Calculated properties

Within DFT-r2SCAN, Zr3PdPt2ZnIn2 (No. 38) is found to have a CIELAB lightness L* of 79, a redness (a*) of -1, a b* of 3 and a chroma in the CIE L*a*b* colour space of 3.

BaLaTe2 (No. 194) was studied in r2SCAN+rVV10, where its CIELAB lightness L* equals 44, its redness (a*) equals 4, its b* equals -16 and its chroma in the CIE L*a*b* colour space equals 17.

Within DFT-r2SCAN, MgPd4GaAl2 (No. 166) is found to have a CIELAB lightness L* of 79, a redness (a*) of 18, a b* of 32 and a chroma in the CIE L*a*b* colour space of 36.

ScPt4In3 (No. 139) was studied in DFT-r2SCAN, where its CIELAB lightness L* equals 80, its redness (a*) equals 3, its b* equals 11 and its chroma in the CIE L*a*b* colour space equals 11.